{"formula": "D022 TiAl3", "sg": "I4/mmm", "xc": "HSE12s", "calculated bandgap energy [eV]": 0.00, "measured": "TiAl3 (phase not stated): band gap 0 eV (metallic, no gap)"}
{"formula": "CsIF6", "sg": "R-3", "case": "+1% biaxial strain in the (10-10) plane", "xc": "r2SCAN", "calculated bandgap energy [eV]": 4.41}
{"formula": "PbGe3", "sg": "R-3m", "case": "on the lattice of SnGe3", "xc": "SOGGA", "calculated bandgap energy [eV]": 0.00}
{"formula": "BaMg2O3", "sg": "Immm", "case": "at 8 GPa", "xc": "r²SCAN+D3(BJ)", "calculated bandgap energy [eV]": 3.73}
{"formula": "Li2TlAsSe4", "sg": "I-42m", "case": "on the lattice of Li2TlAsS4", "xc": "r2SCAN", "calculated bandgap energy [eV]": 0.73}
{"formula": "Rb3NaCuI5", "sg": "Imm2", "xc": "AM05", "calculated bandgap energy [eV]": 1.70}
{"formula": "Cd2HfSnO6", "sg": "R3", "case": "+3% biaxial strain in the (0001) plane, other dimensions held", "xc": "LC-ωPBE", "calculated bandgap energy [eV]": 8.60}
{"formula": "CoPtSi4", "sg": "P4/mmm", "xc": "PBEsol+DMFT", "calculated bandgap energy [eV]": 0.00}
{"formula": "ZrTe2", "sg": "Fd-3m", "case": "on the lattice of TiTe2", "xc": "LDA (VWN)", "calculated bandgap energy [eV]": 0.00}
{"formula": "ordered Cs0.2Rb0.8Cl", "sg": "Immm", "xc": "optB88-vdW", "calculated bandgap energy [eV]": 4.65}
{"formula": "BaCaIr2Ge6", "sg": "Amm2", "xc": "SG4", "calculated bandgap energy [eV]": 0.00}
{"formula": "GaB2N2P", "sg": "I-4m2", "case": "-1% biaxial strain in the (110) plane", "xc": "r2SCAN", "calculated bandgap energy [eV]": 1.12}
{"formula": "VZn3", "sg": "Pm-3m", "xc": "PBEsol+SOC", "calculated bandgap energy [eV]": 0.00}
{"formula": "In2GaAlSb4", "sg": "Pm", "xc": "HSE06", "calculated bandgap energy [eV]": 0.45}
{"formula": "KNaTl2I4", "sg": "P2/m", "case": "-1.5% uniaxial strain along [100]", "xc": "HSE06", "calculated bandgap energy [eV]": 3.58}
{"formula": "InAl3N2As2", "sg": "P3m1", "case": "at 5 GPa", "xc": "HSE06", "calculated bandgap energy [eV]": 0.00}